According to DFT (r2SCAN), LaAlO3 (I4/mcm) has an electrons per atom (filled shells, La 5d) of 1.1, a band centre from the valence band top (filled shells, La 5d) of -2.60 eV, an electrons per atom (filled shells, La 4f) of 0.2, a band centre from the valence band top (filled shells, La 4f) of -1.64 eV, an electrons per atom (filled shells, Al 3p) of 0.6 and a band centre from the valence band top (filled shells, Al 3p) of -3.92 eV.
At the DFT (r2SCAN) level, tetragonal Y₂Pd₂Pt₄Si (#139) shows an electrons per atom (filled shells, Si 3p) of 2.8 and a band centre from the Fermi level (filled shells, Si 3p) of -5.12 eV.
At the DFT (r2SCAN) level, ε-FeSi shows an electrons per atom (filled shells, Fe 3d) of 7.1, a band centre from the Fermi level (filled shells, Fe 3d) of -2.31 eV, an electrons per atom (filled shells, Si 3p) of 2.9 and a band centre from the Fermi level (filled shells, Si 3p) of -5.08 eV.
According to DFT (r2SCAN), tetragonal MoNi₂Au (#123) has an electrons per atom (filled shells, Mo 4d) of 5.3, a band centre from the Fermi level (filled shells, Mo 4d) of -2.95 eV, an electrons per atom (filled shells, Ni 3d) of 8.8, a band centre from the Fermi level (filled shells, Ni 3d) of -1.82 eV, an electrons per atom (filled shells, Au 5d) of 9.7 and a band centre from the Fermi level (filled shells, Au 5d) of -4.86 eV.
At the r2SCAN+rVV10 level, trigonal RbInGa₂Cl₈ (#147) shows an electrons per atom (filled shells, Rb 4p) of 6.0, a band centre from the valence band top (filled shells, Rb 4p) of -9.70 eV, an electrons per atom (filled shells, In 5s) of 2.0, a band centre from the valence band top (filled shells, In 5s) of -1.57 eV, an electrons per atom (filled shells, In 5p) of 0.7 and an electrons per atom (filled shells, Ga 4s) of 0.9.
At the DFT (r2SCAN) level, trigonal Ti₉In₃C₂ (#164) shows an electrons per atom (filled shells, Ti 3d) of 2.9, a band centre from the Fermi level (filled shells, Ti 3d) of -1.77 eV, an electrons per atom (filled shells, In 5s) of 1.2, a band centre from the Fermi level (filled shells, In 5s) of -6.50 eV, an electrons per atom (filled shells, In 5p) of 2.7 and a band centre from the Fermi level (filled shells, In 5p) of -2.47 eV.
At the DFT (r2SCAN) level, tetragonal Pt₁₅AlSn₄ (#123) shows an electrons per atom (filled shells, Sn 5p) of 2.5 and a band centre from the Fermi level (filled shells, Sn 5p) of -5.46 eV.
At the r2SCAN+rVV10 level, monoclinic C₁₃H₁₁BrN₂O₃S (#4) shows an electrons per atom (filled shells, N 2p) of 3.8, a band centre from the valence band top (filled shells, N 2p) of -4.81 eV, an electrons per atom (filled shells, S 3p) of 1.5, a band centre from the valence band top (filled shells, S 3p) of -7.53 eV, an electrons per atom (filled shells, Br 4p) of 5.0 and a band centre from the valence band top (filled shells, Br 4p) of -2.77 eV.
At the r2SCAN+rVV10 level, rhombohedral Ga₂TaNb₂S₆ (#155) shows an electrons per atom (filled shells, Ga 4s) of 1.7, a band centre from the Fermi level (filled shells, Ga 4s) of -3.98 eV, an electrons per atom (filled shells, Ga 4p) of 1.2, an electrons per atom (filled shells, Ta 5d) of 3.9, an electrons per atom (filled shells, Nb 4d) of 4.2 and a band centre from the Fermi level (filled shells, Nb 4d) of -2.99 eV.
At the r2SCAN+rVV10 level, rhombohedral PtRhTe₂ (#160) shows an electrons per atom (filled shells, Pt 5d) of 8.9, a band centre from the Fermi level (filled shells, Pt 5d) of -3.41 eV, an electrons per atom (filled shells, Rh 4d) of 8.4, a band centre from the Fermi level (filled shells, Rh 4d) of -2.21 eV, an electrons per atom (filled shells, Te 5s) of 1.8 and a band centre from the Fermi level (filled shells, Te 5s) of -11.75 eV.
At the DFT (r2SCAN) level, monoclinic HfZrTiNi₄As₄ (#6) shows an electrons per atom (filled shells, Ni 3d) of 8.9, a band centre from the Fermi level (filled shells, Ni 3d) of -2.32 eV, an electrons per atom (filled shells, As 4s) of 1.6, a band centre from the Fermi level (filled shells, As 4s) of -12.30 eV, an electrons per atom (filled shells, As 4p) of 3.8 and a band centre from the Fermi level (filled shells, As 4p) of -4.50 eV.
According to r2SCAN+U, rhombohedral KIn₂PuBr₆ (#146) has an electrons per atom (filled shells, Pu 5f) of 5.2, a band centre from the valence band top (filled shells, Pu 5f) of -0.81 eV, an electrons per atom (filled shells, Br 4p) of 5.4 and a band centre from the valence band top (filled shells, Br 4p) of -2.24 eV.
According to DFT (r2SCAN), Pd5AgP (P4/mmm) has an electrons per atom (filled shells, Pd 4d) of 9.3, a band centre from the Fermi level (filled shells, Pd 4d) of -2.73 eV, an electrons per atom (filled shells, Ag 4d) of 9.8, a band centre from the Fermi level (filled shells, Ag 4d) of -4.17 eV, an electrons per atom (filled shells, P 3p) of 3.3 and a band centre from the Fermi level (filled shells, P 3p) of -5.52 eV.
According to r2SCAN+U, tetragonal Ba₄Fe₃MoO₁₂ (#123) has an electrons per atom (filled shells, Ba 5p) of 5.9, a band centre from the valence band top (filled shells, Ba 5p) of -10.47 eV, an electrons per atom (filled shells, Fe 3d) of 5.7, a band centre from the valence band top (filled shells, Fe 3d) of -5.86 eV, an electrons per atom (filled shells, Mo 4d) of 3.4 and a band centre from the valence band top (filled shells, Mo 4d) of -4.75 eV.
According to r2SCAN+rVV10, SrAs (Pbca) has an electrons per atom (filled shells, As 4s) of 1.7, a band centre from the valence band top (filled shells, As 4s) of -10.06 eV, an electrons per atom (filled shells, As 4p) of 4.4 and a band centre from the valence band top (filled shells, As 4p) of -1.99 eV.
At the r2SCAN+U level, rhombohedral CuNi₂Fe₃(PO₄)₆ (#146) shows an electrons per atom (filled shells, P 3p) of 1.0, a band centre from the Fermi level (filled shells, P 3p) of -5.13 eV, an electrons per atom (filled shells, O 2p) of 5.1 and a band centre from the Fermi level (filled shells, O 2p) of -3.00 eV.